Computed values

## SrLaCuFeO5 (space group Cc, No. 9)
r2SCAN+U results
maximum atomic magnetic moment μ_max: 3.66 μB
Js: 0.00 T
E(lowest non-FM order) − E(FM): -55 meV per magnetic atom